## hexagonal BaCuSn [P-6m2], Co(Cu) center, 1 in 8
DFT (r2SCAN) results
energy of substitution: 0.71 eV